Computed values

Crystal, Space group, Theory, Result
VPt, P4/nmm, r2SCAN, crystal density 14.10 g/cm³; mean nearest-neighbour (NN) spacing 2.559 Å; lattice parameter a 3.174 Å; unit-cell parameter c 5.752 Å; mean bond length between the Pt site and its 14 nearest neighbours 2.861 Å
cubic Li2ZnSn, F-43m, PBEsol, crystal density 4.956 g/cm³; mean nearest-neighbour (NN) spacing 2.782 Å; lattice parameter a 6.426 Å; mean bond length between the Zn site and its 8 nearest neighbours 2.782 Å